Computed values

Crystal  Symmetry  Case  Functional  Volume [Å³/atom]
Pb3Sn3C4Ge2  Pmm2, no. 25  -  PET-OMAD-S (machine-learned potential)  20.8
InHf2P  P6_3/mmc, no. 194  +1.5% isotropic strain within the (0001) plane  DFT (r2SCAN)  20.8